Crystal	Symmetry	System	Functional	Remark	Result
CH3NH adsorbed on the Al/Ir termination of IrAl(110)	-	-	rev-vdW-DF2	-	net Bader charge of the adsorbate -0.58 e; ΔWF on adsorption, 1.02 nm² per adsorbate -0.56 eV; highest harmonic wavenumber of the adsorbate 3357 cm⁻¹
Al/Au(111) (single adatom)	-	-	GGA-PBEsol	the same calculation in r2SCAN+rVV10 missed its lab check on metal adatoms	adsorption energy relative to the free atom (negative = bound) -3.686 eV
aqueous cleavage of the Si-O bond of Si(OH)3-OH by two HF	-	extra explicit H2O: 3, etchant: 1 mol/L, preassociated, mechanism: associative	ωB97M-V/SMD//B3LYP-D4	this method missed its lab check	relative Gibbs energy of the pre-reactive complex (25 °C, separated reactants as zero) 26.0 kJ mol⁻¹; activation free energy ΔG‡ from the isolated reactants to TS1 at 25 °C (H transfer with formation of the Si-F bond) 55.6 kJ mol⁻¹; free energy of intermediate 1 (adduct) at 25 °C with respect to the separated reactants 34.0 kJ mol⁻¹; ΔG‡ of TS2 (3 H transfers) measured from the separated reactants at 25 °C 38.1 kJ mol⁻¹; Gibbs free energy of the second intermediate (adduct) relative to the separated reactants at 25 °C 19.8 kJ mol⁻¹; G_rel of the 3rd TS (Si-O bond-breaking step, T = 25 °C, zero at isolated reactants) 26.1 kJ mol⁻¹
interface model 3 of SiO2 on Si(001)	-	Si dangling bond (backed by three Si, a centre of the Pb family) with added Cl near the interface, 0.9 Å from interface 1 on the Si side	HSE	one site in one model; the site was built around H, so may be tight; a lower structure may be missing; not checked against measurements	energy of the passivation reaction with respect to free Cl2 molecules, for a Fermi level at the center of the Si bandgap (negative values exothermic) -2.51 eV; HCl passivation energy E_pass with 1/2 H2 evolved (E_F = E_v + E_g/2 of Si, exothermic if negative) -1.53 eV
α-quartz SiO2	-	boron–aluminum complex (BSi–AlSi), charge -1, spin 1/2, about C1 symmetry, nucleus: Si with 4 O at 1.60 to 1.62 Å, 3.61 Å from the atom with the most spin	DD-PBE0 on HSE06 geometries	HSE06, which gave the structure, may spread the hole too far	local spin population from Voronoi analysis 0.001 electrons
the reaction SiHCl2* → SiHCl* + Cl* on Si-terminated Mo5Si3(110)	-	-	rev-vdW-DF2	-	stretched Si-Cl bond length in the TS geometry (bond breaking) 2.31 Å; imaginary frequency of the transition state (magnitude, rigid slab) 14 cm⁻¹; net QTAIM charge on the adsorbate in the transition state -0.40 e; E_ZPE(TS) − E_ZPE(IS) -0.02 eV
one Re adatom on free-standing monolayer 1H-MoS2 with a 21.8° pentagon-heptagon tilt boundary containing Mo-Mo bonds	-	at the relaxed adatom position	r2SCAN+rVV10	-	Bader charge on the Re atom 0.32 e; local magnetic moment on the Re atom from Hirshfeld partitioning 0.19 μB; net magnetic moment (spin) 1 μB; shortest Re-S distance 2.39 Å; shortest Re-Mo distance 2.42 Å
clean (0001)-oriented α-Al2O3 surface	-	surface Al atom (bonded to 3 O, and to O of the adsorbate; 0.3 Å above the adsorbate-free surface's top heavy atom) beside intact adsorbed SiMe3(OMe), at a coverage of 0.73/nm²	r2SCAN+rVV10	at best metastable, as a reacted form is lower	internuclear distance of the aluminum-oxygen bond 1.72 Å; length of the Al-O bond to the adsorbed species 1.88 Å
MoI2* + H* → MoI* + HI* on Mo(110)	-	-	r2SCAN+rVV10//rev-vdW-DF2	the same calculation in rev-vdW-DF2 missed its lab check; a bond is so stretched that an adsorbate may be little more than its pieces; no saddle, and the path may rise further; the top lies below the separated reactants or products	peak energy of the proposed reaction pathway with respect to the separately adsorbed reactants 1.84 eV
clean RuAl(110)	-	Co atom (bonded to 7 C, and to 2 Al of the surface) of intact adsorbed CoCp(CO)2, at a coverage of 1.00/nm²	RPBE ΔSCF on r2SCAN+rVV10 geometries	its lab check passed, but had no case like this; its calibration, in a metal, may not carry over; less sure for a transition metal in a compound	Co 2p3/2 binding energy (referenced to the Fermi level, calibrated to one measured line) 779.04 eV
C interstitial at the (111) twin boundary of MnP-type NiSi	-	2.63 solute atoms/nm²	LAK + Landauer transport	the same calculation in r2SCAN missed its lab check on pure metals' clean boundaries; the functionals differ widely on the added resistance; may not be converged	excess specific resistance relative to the clean boundary -0.17 fΩ m²; RA product 1.45 fΩ m²; average reflection probability R 46.9 %; Landauer conductance per unit area 0.3224 ×10¹⁵ S/m²
aqueous conversion of [Sc(H2O)7]³⁺ (capped octahedral, singlet) to [Sc(H2O)6]³⁺ (octahedral, singlet)	-	water in the balanced reaction taken as liquid	LC-ωPBE-D3(BJ)/SMD//B3LYP-D4 with no outer waters	not checked against measurements	standard free energy change ΔG° at 25 °C -10.1 kJ mol⁻¹
wurtzite ZnO	P63mc	Mg on Zn's site, neutral, 1e20 defects/cm³, 300 K, relaxation-time approximation	r2SCAN + T-matrix and Boltzmann transport	this method missed its lab check	frequency up to which the spectral thermal conductivity integrates to 50% of κ_lat 2.1 THz; phonon mean-free-path threshold below which 50% of heat conduction occurs 120 nm
ferroelectric NbLiO3	-	niobium-site ruthenium (RuNb)	HSE	-	nearest-neighbour Ru–O distance, charge state 0 1.86 Å; displacement of Ru from the lattice site in charge state 0 0.08 Å; nearest-neighbour Ru–O distance, charge state -1 1.87 Å; displacement of Ru from the lattice site in charge state -1 0.13 Å; nearest-neighbour Ru–O distance, charge state -2 1.99 Å; displacement of Ru from the lattice site in charge state -2 0.17 Å
gaseous CH3N(CH3)CH2CHNCH3	-	10 Pa in 100 Pa N2	unimolecular rate theory on PBE0-D3(BJ)	the same calculation in ωB97M-V missed its lab check on main-group rates; faster routes may be missing	upper bound on the total one-step unimolecular decomposition rate constant, as log10(k/s⁻¹), at 100 °C -16.5; upper bound on the total one-step unimolecular decomposition rate constant, as log10(k/s⁻¹), at 200 °C -8.8; upper bound on the total one-step unimolecular decomposition rate constant, as log10(k/s⁻¹), at 300 °C -3.7; upper bound on the total one-step unimolecular decomposition rate constant, as log10(k/s⁻¹), at 400 °C -0.2; lower bound on decomposition temperature T_dec, defined by a total one-step unimolecular rate of 0.01 s⁻¹ 345 °C
Co4 cluster adsorbed on monolayer WS2	-	no reaction with the surface	rev-vdW-DF2	the same calculation in r2SCAN+rVV10 missed its lab check	energy of the heaped or upright form less the flat-lying form -0.60 eV
InGaZnO4	P2/m	Fe on Ga's site, Ga and Zn ordered in rows, charge +1, spin 2, about Cs symmetry, nucleus: Ga with 4 O at 1.87 to 1.91 Å, 3.1 Å from the atom with the most spin	r2SCAN on HSE06 geometries	-	⁶⁹Ga quadrupole coupling constant -11.9 MHz; local spin population from Voronoi analysis 0.004 electrons
first transition state in the aqueous cleavage of the Si-H bond of Si-H on the dimer of a nine-atom cage cut from Si(100) and capped with H (a cluster model of silicon) by OH⁻	-	3 further explicit waters, etchant at 1 mol/L, associative path; at this point: Si-O forms	ωB97M-V/SMD//B3LYP-D4	-	Si-H Wiberg bond order (bond to the leaving group) 0.93; IAO charge on the central Si atom 0.21 e; leaving H atom charge (IAO) -0.10 e; bond order (Wiberg) of the nascent Si–O bond 0.14
W-segregated Mo(110)/Ti(0001) coincidence interface	-	lowest-energy interstitial site, 1 solute atom per 1.05 nm², 15:14 surface-cell match, 0.4° rotation, Ti strains of 1.4% and -0.6%	r²SCAN	not checked against measurements; an idealized interface, with no sites tried inside the Ti; the partner has distorted; a lower, rearranged form isn't counted	energy change on moving the solute from a substitutional site in bulk Mo to the segregation site -0.49 eV
perovskite compound GdScO3	-	(001) film, -3% epitaxial strain, P21/m structure	LDA	not checked against measurements	strain energy relative to the unstrained cell 109.7 meV per formula unit; mean biaxial stress (negative if compressive) -10.1 GPa
CH3CH* → CH2CH* + H* on N/Ti-terminated TiN(100)	-	-	RPBE//rev-vdW-DF2	not checked against measurements	Δ_rE for separately adsorbed species 0.20 eV
single interstitial In atom in a-InGaZnO4	-	in charge state +3, mean value across supercells	PBEsol on r2SCAN geometries	not checked against measurements; a learned potential made the glass; a lower path may be missing	migration barrier over 10 Å from the lowest-energy site 2.70 eV
layered hexagonal (held flat) Al0.75Sc0.25N with La on 16.7% of the cation sites	-	clamped to the wurtzite phase's (0001) plane at -1% biaxial strain, one quasi-random Al28Sc12La8N48 cell	r2SCAN+rVV10	-	effective coordination number (ECN) of Al 3.5; mean bond length at Al sites 1.860 Å; effective coordination number (ECN) of La 3.6; mean bond length at La sites 2.300 Å; effective coordination number (ECN) of Sc 4.0; mean bond length at Sc sites 2.064 Å
transition state of the gas-phase silylation Rh(acac)(cod) + Si2H6 → Rh(SiH3)(cod) + SiH3OC(CH3)(CHC(CH3)(O))	-	singlet path, step 2 of 2; acac: acetylacetonate, cod: 1,5-cyclooctadiene	ωB97X-D3(BJ)	-	r_Si–O (bond formed during the reaction) 1.76 Å; Mayer bond order (MBO) of the Si–O bond created during the reaction 0.73
fcc Cu(111) / ~5 Å melt-quenched TiN / fcc Cu(111) junction	-	selected as lowest-energy of 3 small samples, stacking from the bottom, close-packed rows parallel, aligned leads	r²SCAN	a learned potential made the glass; the film has reacted with the leads	q_Bader(Ti), interlayer average 1.74 e; q_Bader(N), interlayer average -1.63 e
gas-phase dissociation ZnMe2(SMe2) → ZnMe(SMe2) + CH3	-	-	ωB97M-V//ωB97X-D3(BJ)	not checked against measurements	bond cleavage energy at 0 K 3.20 eV
Si(100)-2×1 saturated with one NH2 and one H per dimer (NH2 groups aligned on one side of the row)	-	band of the rock of NH2 bonded to Si (mixed with the Si-N stretch of NH2 bonded to Si; the lower in wavenumber of 2 such; 3 modes per cell) at the reacting site after the step N-H* + MoO2Cl2 → N-MoO2Cl* + HCl, cell area 1.2 nm²	r2SCAN+rVV10	the product may have lower forms	weight of the assigned motion in the band 57 %
Ti	P63/mmc	-	GGA-PBEsol	in r2SCAN the structure is unstable, or nearly so, even before it's strained	unit cell dimension a 2.902 Å; lattice parameter c 4.590 Å
gas-phase ion-pair formation e⁻ + AlMe(dmae) → AlMe⁺ + dmae⁻ + e⁻	-	dmae: 2-dimethylaminoethoxo	PBE0-D3(BJ)//ωB97X-D3(BJ)	not checked against measurements	thermodynamic threshold energy at 0 K 10.04 eV
Ru thermal ALD on Ru(10-15) with RuO4 as the precursor and H2 as the co-reactant	-	doses: 10 Pa for 2 s then 100 Pa for 10 s, with 5 s purges	a mean-field microkinetic model on RPBE//rev-vdW-DF2 (worse than guessing on published processes)	this model missed its lab check; every site acts as a step edge in the model; self-limited growth	net per-cycle Ru growth at 200 °C 1.7 atoms/nm²
gas-phase reaction WF6 + HOSiH2OSiH2OH → W(OSiH2OSiH2OH)F5 + HF	-	path: proton relay through the neighboring OH; second reactant: a molecular model of a pair of neighbouring silanols; surface modeled: silica	transition-state theory with Eckart tunneling on PBE0-D3(BJ)//ωB97X-D3(BJ)	not checked against measurements; the direct proton transfer may be lower	common logarithm of the high-pressure limiting rate coefficient in cm³ molecule⁻¹ s⁻¹ at 100 °C -24.1; common logarithm of the high-pressure limiting rate coefficient in cm³ molecule⁻¹ s⁻¹ at 200 °C -22.6; common logarithm of the high-pressure limiting rate coefficient in cm³ molecule⁻¹ s⁻¹ at 300 °C -21.6; common logarithm of the high-pressure limiting rate coefficient in cm³ molecule⁻¹ s⁻¹ at 400 °C -20.9
interstitial B at the (211) twin boundary in θ-CuAl2	-	Γ = 1/0.74 atoms/nm²	GGA-PBEsol	not checked against measurements	segregation energy at the most stable site, relative to an interstitial site in bulk CuAl2 (negative = favourable) -0.64 eV